Computed values

WNbO4 (Cmmm) | PBEsol | cell parameter a 6.988 Å | b-axis length 7.040 Å | c lattice constant 2.765 Å | mass density 8.321 g/cm³ | average nearest-neighbor distance 1.992 Å | shortest interatomic distance 1.955 Å